Calculated properties

Within r²SCAN, the (11-20) trigonal Cr2O6Y surface in P-31m (9.8 Å film) is found to have a maximum local spin moment of 1.806 Bohr magnetons.